Simulation summary

Task: estimate the LAK on r²SCAN geometries result for an O atom (bonded to 1 In, 1 Ga and 1 Zn; 3.54 Å from the defect) at an O vacancy holding one H (charge -1; as H on metal; the missing O was bonded to 2 In and 2 Zn; nearest metals Zn at 2.1 Å, In at 2.2 Å, In at 2.3 Å, Zn at 2.3 Å and Ga at 3.4 Å) in amorphous InGaZnO4 with a low mass density of 5.24 g cm⁻³ (remark: such values missed their lab check; a learned potential made the glass; it may ionize in a larger cell; metals trap two of the electrons, and in HSE06 such forms are almost never as stable as charge +1).
Answer: quadrupole coupling C_Q of ¹⁷O 5.16 MHz